DFT results

PBEsol+D3 run on AsSCl (#11) finished: E_f = -0.55 eV/atom